Formula, Theory, Remark, E_form using CH4 gas and H2 gas as references [eV]
CH2CH adsorbate on Al/Cu-terminated η2-CuAl(001) slab (axes b < c < a), optB88-vdW//rev-vdW-DF2, the same calculation in rev-vdW-DF2 missed its lab check, 1.84